{"compound": "Co₅PtFeMn", "space_group": "Pmmm, No. 47", "system": "uniaxial strain ε = +2% along [010]", "method": "MACE-MPA-0 (machine-learned potential)", "strain energy [meV/atom]": 3.380, "tension-positive uniaxial stress [GPa]": 4.215}
{"compound": "ordered Sn₀.₂₅Si₀.₇₅", "space_group": "R-3m, No. 166", "system": "using the GeSi₃ cell parameters", "method": "DFT (r2SCAN)", "lowest zone-center optical phonon frequency (negative if imaginary) [cm⁻¹]": -89.83}
{"compound": "stishovite (SiO₂)", "method": "DFT-LDA", "remark": "doubtful: it includes the strain energy of another functional's geometry", "heat of formation [eV per atom]": -3.18, "measured": "formation enthalpy -874.4 kJ/mol, or -3.0207 eV/atom (stishovite, 298 K)"}
{"compound": "RuMgAs₂", "space_group": "R3m, No. 160", "method": "DFT (PBE)", "heat of formation [eV per atom]": 0.06}
{"compound": "GaAgSSe", "space_group": "I2₁2₁2₁, No. 24", "method": "PW91", "V/N [Å3/atom]": 23.8}
{"compound": "PtHfS₂Se₂", "space_group": "Pm, No. 6", "system": "+6.75% [010]/[100] shear strain", "method": "PET-OMAD-S+D3(BJ) (machine-learned potential)", "remark": "without LO-TO splitting", "highest phonon wavenumber at q = 0 (without LO–TO splitting) [cm⁻¹]": 337}
{"compound": "Ru4Ge3C", "space_group": "R3", "method": "hybrid DFT (HSE06)", "remark": "doubtful: the step to a band edge, which was taken from another method's bands, may not hold here", "calculated Eg (direct) [eV]": 0.690}
{"compound": "ordered Mg₀.₂Cd₀.₈Te", "space_group": "I-4m2, No. 119", "method": "DFT (PBEsol)", "V/N [Å3/atom]": 34.0}
{"compound": "ordered PbSe₀.₆Te₀.₄", "space_group": "C2/m, No. 12", "system": "+0.5% (001) biaxial strain", "method": "DFT (PBEsol)", "V/N [Å3/atom]": 30.5}
{"compound": "Mn₂Sc₂N₃Cl₃", "space_group": "P-6m2, No. 187", "method": "HSEsol", "magnetic moment per atom [μB/atom]": 0.72}
{"compound": "gamma′-AlPt₃", "system": "+0.8% (001) biaxial strain", "method": "AM05", "calculated Eg [eV]": 0.00}
{"compound": "CuAsF4", "space_group": "R-3m", "system": "on the lattice of CuSbF4", "method": "DFT-LDA", "effective mass of electrons [mₑ]": 1.11}
{"compound": "ZnCaCd₂Mg₂Se₆", "space_group": "Cm, No. 8", "method": "DFT (r2SCAN)", "effective mass of electrons [mₑ]": 0.18}
{"compound": "ordered In₀.₅Ga₀.₅S", "space_group": "P-6m2, No. 187", "method": "SevenNet-0+D3(BJ) (machine-learned potential)", "B0 [GPa]": 37}
{"compound": "orthorhombic PbCl₂", "method": "DFT (PBE)", "reciprocal of the direction-averaged inverse hole effective mass [mₑ]": 2.839}
{"compound": "Al₁₀NbW", "space_group": "P312, No. 149", "system": "uniaxial strain ε = -3% along [0001]", "method": "DFT (PBEsol)", "strain energy [meV/atom]": 10.51, "tension-positive uniaxial stress [GPa]": -7.161}